Computed values

According to the RPA on formation and cohesion (on r2SCAN's orbitals), F$_5$LiSn (C2/c) has a cohesive energy by the RPA of 3.94 eV per atom.